Pd4AlGa3 (space group Im-3m) by MS-PBEl (remark: doubtful) -> formation energy referenced to the Pm$\bar{3}$m phases of PdAl and PdGa 4.128 meV/atom
Pd$_{2}$AlGa (space group P4/mmm, #123) by MS-PBEl (remark: doubtful) -> formation energy referenced to the Pm$\bar{3}$m phases of PdAl and PdGa 0.722 meV/atom